Simulation summary

Within transition-state theory on PBEsol with r2SCAN+rVV10's prefactor, a lone Ru adatom on the Si-alloyed Cu(111) surface, with Si in 25% of top-layer sites (remark: not checked against measurements; functionals disagree on its spin; the added element's arrangement is assumed; the prefactor is assumed, and may be tenfold off) is found to have a rate per path of exchange with a surface atom (25 °C) of 4e-06 s⁻¹, a rate per path of exchange with a surface atom (100 °C) of 0.017 s⁻¹, a rate per path of exchange with a surface atom (250 °C) of 230 s⁻¹ and a rate per path of exchange with a surface atom (400 °C) of 45000 s⁻¹.